crystal & space group & case & functional & dimensionless figure of merit at 600 K, optimized over hole concentration, with the phonon thermal conductivity scaled from 300 K \\
\hline
HgAsP & Pna21 & temperature: 300 & derived from AMSET without the carriers' screening of phonons (r2SCAN's bands fitted to HSE06's, with spin-orbit coupling), and from the phonons' Boltzmann equation (r2SCAN) & 1.65 \\